Simulation summary

fluorine-on-oxygen substitutional defect in InGaZnO4 (amorphous), O site originally coordinated by Ga (1.89 Å), Zn (1.95 Å) and In (2.12 Å) | HISS (remark: a learned potential made the glass; not checked against measurements; one site in one model) | transition level below conduction band (+1/-1): -1.18 eV
gaseous NbO2(OH)⁺, doublet, cation of: hydroxodioxoniobium | ωB97X-D3(BJ) | shortest Nb-O distance (center to ligand): 1.660 Å | longest Nb-O distance (center to ligand): 1.862 Å | smallest O-Nb-O angle: 101 degrees | largest O-Nb-O angle: 110 degrees